Computed values

r2SCAN gives Hf2TiNi2Pd2As4 (Pm) a heat of formation of -0.81 eV atom⁻¹.
r2SCAN predicts that hexagonal BaRh$_6$SiSb$_3$ (#187) has a σ$_{abs}$/V for a small spherical nanoparticle in water at λ = 400–700 nm of 14 μm²/μm³ and a σ$_{abs}$/V for a small spherical nanoparticle in water at λ = 700–1350 nm of 4.8 μm²/μm³.
r2SCAN+U+rVV10 predicts that monoclinic KNiFe$_2$Cl$_8$ (#12) has a g(E$_F$) of 0.62 per eV per atom.
r2SCAN gives hexagonal SrAuGa (#194) a magnitude of the Ga quadrupole coupling constant of 49.9 MHz and a highest ν$_{NQR}$(Ga) of 25.0 MHz.
r2SCAN+rVV10 predicts that triclinic BaAg$_2$SiTe$_3$Se (#1) has a bulk-to-shear modulus ratio of 2.51, a speed of sound (longitudinal) of 2.88 km s⁻¹, a transverse acoustic velocity of 1.47 km s⁻¹, a mean sound speed of 1.65 km s⁻¹, a Debye temperature of 158 K and a minimum lattice thermal conductivity κ$_{min}$ of 0.34 W/(m·K).
HSE06 gives trigonal LaY$_2$Bi$_3$ (#164) a computed band-gap energy (incl. SOC) of 0.00 eV.
r2SCAN+rVV10 predicts that orthorhombic La$_5$As$_4$Se (#71) has a CIELAB lightness of 63, a CIELAB a* (+ red, − green) of 2, a CIELAB b* of 2 and a C* of 2.
r2SCAN gives monoclinic AgAuS$_3$ (#14) an electron effective mass m$_n$* (density of states) of 0.81 m₀, an effective density of states in the conduction band at 300 K of 1.8e+19 cm^-3, an energy separation between the two lowest conduction bands of 0.56 eV, an effective mass of holes of 2.0 m₀, a hole DOS effective mass of 3.3 m₀ and a valence-band effective DOS at 300 K of 1.5e+20 cm^-3.
r2SCAN+U+rVV10 shifted to the HSE06 gap predicts that monoclinic KIn$_2$CrCl$_6$ (#14) has a principal refractive index at 589 nm (15° from a) of 2.09, a n (λ = 589 nm, E at 14° to c) of 2.12 and a RI at 589 nm (along b) of 2.19.
r2SCAN predicts that tetragonal VFe$_4$Al$_3$ (#123) (remark: metallic, and in good metals electrons carry most of the heat) has a bulk-to-shear modulus ratio of 1.16, a speed of sound (longitudinal) of 6.71 km s⁻¹, a transverse acoustic velocity of 4.25 km s⁻¹, a mean sound speed of 4.67 km s⁻¹, a Debye temperature of 609 K and a minimum lattice thermal conductivity κ$_{min}$ of 1.6 W/(m·K).
r2SCAN gives tetragonal Y$_2$Mg$_2$Fe (#139) a N_4d(E$_F$) of Y in states/(eV·Y atom) of 0.58 and a N_3d(E$_F$) of Fe in states/(eV·Fe atom) of 1.40.
r2SCAN gives tetragonal RuPd$_2$Pt (#99) an Im ε$_{inter}$ at ħω = 3 eV of 13 and an Im ε$_{inter}$ at ħω = 5 eV of 4.6.
r2SCAN predicts that Ta4FeGa (P4/mcc) (remark: metallic, and in good metals electrons carry most of the heat) has a bulk-to-shear modulus ratio of 1.72, a speed of sound (longitudinal) of 4.99 km s⁻¹, a transverse acoustic velocity of 2.86 km s⁻¹, a mean sound speed of 3.17 km s⁻¹, a Debye temperature of 372 K and a minimum lattice thermal conductivity κ$_{min}$ of 0.92 W/(m·K).
r2SCAN+rVV10 predicts that triclinic C$_{13}$H$_{13}$F$_3$O$_2$ (#2) has a heat of formation of -0.42 eV atom⁻¹.
r2SCAN predicts that monoclinic La$_6$N$_3$SeS$_2$ (#12) has an Im ε$_{inter}$ at ħω = 0.5 eV of 4.8, an Im ε$_{inter}$ at ħω = 0.75 eV of 22, an Im ε$_{inter}$ at ħω = 1 eV of 11, an Im ε$_{inter}$ at ħω = 1.25 eV of 5.0, an Im ε$_{inter}$ at ħω = 1.5 eV of 2.5 and an Im ε$_{inter}$ at ħω = 2 eV of 1.0.
r2SCAN+U predicts that orthorhombic Y$_2$FeRuO$_7$ (#74) has an O 2p orbital occupancy per atom of 5.0 and an occupied O 2p band center relative to the Fermi level of -3.69 eV.
r2SCAN+rVV10 predicts that monoclinic Tl$_4$PaSe$_4$ (#12) has a magnetization M of 0.00 μB/atom.
GW (G₀W₀@r2SCAN) predicts that monoclinic In$_3$AsP$_2$ (#9) has a computed minimum vertical gap between the valence and conduction bands of 1.04 eV, a Z(VBM) of 0.76, a renormalisation factor Z at the conduction-band minimum of 0.78, a computed band-gap energy (incl. SOC) of 0.99 eV and a computed E$_g$^dir (with SOC) of 0.99 eV.
r2SCAN+rVV10 predicts that triclinic C$_4$H$_{12}$Cu$_3$N$_{20}$ (#2) has a magnetization M of 0.00 μB/atom.
r2SCAN gives Zr2Pd3Pt4 (C2/m) a N_4d(E$_F$) of Zr in states/(eV·Zr atom) of 0.68, a N_4d(E$_F$) of Pd in states/(eV·Pd atom) of 0.29 and a N_5d(E$_F$) of Pt in states/(eV·Pt atom) of 0.36.
r2SCAN gives tetragonal TiTa$_5$W$_4$ (#123) a g(E$_F$) of 0.90 per eV per atom.
r2SCAN+rVV10 gives AgSeS5 (P-1) a mean Bader charge on silver atoms of 0.46 e, a mean Bader charge on selenium atoms of -0.10 e and a mean Bader charge on sulfur atoms of -0.07 e.
r2SCAN predicts that orthorhombic Cu$_3$GeS$_4$ (#31) has a CIELAB lightness of 55, a CIELAB a* (+ red, − green) of -6, a CIELAB b* of -1 and a C* of 6.
r2SCAN predicts that tetragonal In$_5$Sn$_4$Bi (#123) has an intensity reflection coefficient at 450 nm of 85 %, an intensity reflection coefficient at 550 nm of 85 %, an intensity reflection coefficient at 633 nm of 82 % and an intensity reflection coefficient at 650 nm of 81 %.
r2SCAN predicts that trigonal La$_2$Pd$_{12}$P$_7$ (#147) has a P 3p orbital occupancy per atom of 3.6 and an occupied P 3p band center relative to the Fermi level of -4.60 eV.
r2SCAN gives the 121Sb nuclear gamma resonance (NGR) spectrum of trigonal BaNbSbO$_6$ (#163) a δ(Sb) relative to InSb of 7.97 mm/s, a quadrupole coupling eQV_zz at the Sb site of 0.06 mm/s, a V$_{zz}$ at the Sb nucleus of -0.147 ×10²¹ V/m² and an EFG asymmetry parameter η at the Sb site of 0.00.
r2SCAN predicts that tetragonal TiNbMnRh (#99) (remark: metallic, and in good metals electrons carry most of the heat) has a bulk-to-shear modulus ratio of 1.99, a speed of sound (longitudinal) of 5.60 km s⁻¹, a transverse acoustic velocity of 3.07 km s⁻¹, a mean sound speed of 3.43 km s⁻¹, a Debye temperature of 411 K and a minimum lattice thermal conductivity κ$_{min}$ of 1.1 W/(m·K).
r2SCAN+U predicts that orthorhombic In$_3$VF$_6$ (#58) has a rate of change of the band gap with pressure of -106 meV/GPa, a computed band-gap deformation potential dE_g/d ln V of 2.59 eV, a computed volume deformation potential of the minimum direct band gap of 2.67 eV, a log-log slope of magnetic moment versus volume of 0.01 and a hydrostatic bulk modulus of 24.5 GPa.
r2SCAN gives tetragonal CaRhIrGe$_2$ (#119) a Rh 4d orbital occupancy per atom of 8.4, an occupied Rh 4d band center relative to the Fermi level of -3.02 eV, an Ir 5d orbital occupancy per atom of 8.2, an occupied Ir 5d band center relative to the Fermi level of -3.24 eV, a Ge 4s orbital occupancy per atom of 1.5 and an occupied Ge 4s band center relative to the Fermi level of -9.49 eV.
r2SCAN predicts that tetragonal Ta$_3$Mo$_2$Pt (#123) has a CIELAB lightness of 84, a CIELAB a* (+ red, − green) of -1, a CIELAB b* of 6 and a C* of 6.
r2SCAN predicts that rhombohedral CaSc$_3$Rh$_4$ (#166) has a Bader volume averaged over Ca sites of 11.5 Å3, a Bader volume averaged over Sc sites of 10.4 Å3 and a Bader volume averaged over Rh sites of 23.7 Å3.
r2SCAN+rVV10 gives monoclinic Ba$_5$RhI$_5$ (#12) a mean Bader charge on barium atoms of 1.25 e, a mean Bader charge on rhodium atoms of -2.19 e and a mean Bader charge on iodine atoms of -0.81 e.